r2SCAN with independent particles and G0W0's gap, at 355 nm gives Sc2HfO5 (#63) (gap: G0W0, wavelength: 355, thickness: 500) a refractive index at 355 nm, if that lies below the direct gap of 1.93 and a birefringence at 355 nm, if that lies below the direct gap of 0.035.